Simulation summary

A neutral Ge vacancy in Sc3MnGa3Ge2 [P-62m] (Ge-rich) was studied in r2SCAN meta-GGA, where its unrelaxed formation energy equals 1.91 eV and its change of net moment equals 0.0 μB.